Task: estimate the DD-PBE0 on HSE06 geometries result for a P atom occupying a N lattice site (P_N) in wurtzite GaN [P6_3mc] (charge +1, spin 1/2, about C1 symmetry, nucleus: Ga with 3 N at 1.91 to 1.93 Å and 1 P at 2.25 Å, 2.25 Å from the atom with the most spin).
Answer: quadrupole coupling eQVzz/h of ⁶⁹Ga 21.5 MHz and net spin on the atom (in its Voronoi cell) 0.020 electrons